Calculated properties

When CaSnO3 (Cmcm) is calculated with LDA (VWN) (remark: doubtful: it includes the strain energy of another functional's geometry), the energy relative to the R-3 structure is 10.20 meV/atom.